DFT results

crystal & space group & theory & ρ_calc [g cm⁻³] & energy above the lowest-energy combination of other phases [meV/atom] & crystal binding energy relative to isolated atoms [eV/atom] & observed \\
\hline
CaTe3O8 & C2/c & r2SCAN & 5.65 & -29 & 4.17 & density = 5.699 g/cm³ (carlfriesite, calculated from cell, X-ray) \\